Simulation summary

At the DFT (PBE) level, Cs3AgI4 (P-421c) shows a calculated band gap E_g of 3.0 eV.
At the hybrid DFT (HSE06) level, CuLuSrTe3 (Pnma, #62) shows a calculated band gap E_g of 1.3 eV.